Within HISS, N on O's site in HfO2 in Pca21 (on the O site with 3 Hf neighbours at a mean 2.10 Å, net spin 0 μB at charge +3 and 1 μB at charge +2) (remark: it has rearranged away from the named sites; a lower electronic state was found; such values missed their lab check) is found to have a reorganization energy in charge state +3, from the optimized geometry of charge state +2 of 2.69 eV and a reorganization energy in charge state +2, from the optimized geometry of charge state +3 of 4.23 eV.